First-principles data

According to PBE+D3(BJ), monoclinic Ga3In3As5P (Cm) (remark: doubtful: it includes the strain energy of another functional's geometry) has an energy of mixing ΔE_mix (reference states: InGaAs2 and InGaP2, both in space group R3m) of 9.564 meV per atom. According to HSE06, monoclinic Ga3In3As2P4 (Cm) (remark: doubtful: it includes the strain energy of another functional's geometry) has an energy of mixing ΔE_mix (reference states: InGaAs2 and InGaP2, both in space group R3m) of 3.685 meV per atom.